[rev-vdW-DF2//r2SCAN+rVV10] reconstructed, initially clean β-Si3N4(0001) surface with 18.7 adsorbed H atoms per nm², removal of one surface atom as NH3(g), 1.50 nm² surface cell (remark: not checked against measurements; a rebuilt layer, which a real surface needn't reach; an upper bound): removal energy (at the easiest site found, with any ligands taken from the surface) = 1.51 eV
[r2SCAN+rVV10] dimerized Ge(100)-(2×1) with one terminal Ge-H bond per dimer atom, etch step (*Ge)2GeH2 → the surface without it + GeH2(g) (GeH2 leaving; once the site has reacted with 1 H2), 1.28 nm² surface cell: zero-point correction to the reaction energy (to the separated products) = -0.16 eV
[r2SCAN on HSE06 geometries] zincblende BN, (Mg(B) + C(N)) complex, charge +1, spin 1/2, about C1 symmetry, nucleus: N with 4 B at 1.55 to 1.58 Å, 2.39 Å from the atom with the most spin (remark: probably depends on the cell's size): quadrupole coupling eQVzz/h of ¹⁴N = 0.34 MHz, net spin on the atom (in its Voronoi cell) = 0.049 electrons
[r2SCAN on HSE06 geometries] alpha-Al2O3 in R-3c, Rh on Al's site, charge -3, spin 1/2, about C1 symmetry, nucleus: O with 3 Al at 1.81 to 1.83 Å and 1 Rh at 2.05 Å, 2.05 Å from the atom with the most spin (remark: this charge is never the stable one): quadrupole coupling eQVzz/h of ¹⁷O = -1.41 MHz, net spin on the atom (in its Voronoi cell) = 0.037 electrons
[r2SCAN+rVV10] amorphous phase of GeO2, reaction Ge-O + NH3 → Ge-NH2 + H-O of one molecule with one Ge-O bond, transition state of the reaction at one 1.75 Å bond chosen for a low-energy saddle point, where the Ge under attack has 4 O neighbours and the leaving O has 2 Ge, its other bond lying at 160° to this one (remark: a learned potential made the glass; the product is barely a minimum): distance from the attacked Ge to the leaving O = 3.00 Å, distance from the attacked Ge to the molecule's N = 1.86 Å, distance from the molecule's N to the transferred H = 1.28 Å, distance from the leaving O to the transferred H = 1.18 Å
[DFT (r2SCAN)] interstitial Li in amorphous GeSe, total charge +1, sample mean over the set of cells (remark: a learned potential made the glass): Bader charge of Li (at the transition state of migration) = 0.91 e, net spin moment (at the transition state of migration) = 0.0 μB, distance from Li to its nearest atom (at the transition state of migration) = 2.55 Å, strain energy of the glass (at the transition state of migration) = 0.14 eV
[B3LYP-D4/C-PCM] third transition state in the aqueous cleavage of the Si-C bond of Si(OH)3-CH3 (a cluster model of a low-k organosilicate) by acid hydrolysis with H3O⁺, 2 further explicit waters, etchant at 1 mol/L, dissociative path; at this point: Si-O forms and 2 H transfers: Si-C distance (bond to the leaving group) = 3.081 Å, magnitude of the imaginary frequency = 90 cm-1, Si-O distance (forming bond) = 3.190 Å, angle between the forming bond and the bond to the leaving group = 147 degrees
[DFT (r2SCAN)] underdense amorphous InGaZnO4 of density 5.24 g/cm³, interstitial H (charge +1) (remark: not checked against measurements; a learned potential made the glass; with the core hole its sign may differ; some sites aren't minima in HSE06; some sites include a lasting rearrangement of the glass): scatter (1σ) of the initial-state O 1s binding-energy shift (among 36 sites, each averaged over the O other than a hydroxyl's within 4 Å of the defect, relative to the same atoms without it) = 0.08 eV